4H-carborundum in No. 186, Mo$_{\mathrm{Si}}$, 4H polytype, charge 0, spin 1, on the quasi-cubic site of Si, about C3v symmetry, nucleus: Si with 4 C at 1.87 to 1.90 Å, 3.04 Å from the atom with the most spin, mean of 3 alike by PBEsol on HSE06 geometries → Voronoi atomic spin population ρ 0.021 electrons
monoclinic hafnium(IV) oxide, Sn$_{\mathrm{Hf}}$-Y$_{\mathrm{Hf}}$ pair, charge +1, spin 1, about C1 symmetry, nucleus: Sn with 6 O at 2.00 to 2.13 Å, part of the defect, 4.52 Å from the atom with the most spin by r²SCAN on HSE06 geometries → Voronoi atomic spin population ρ -0.006 electrons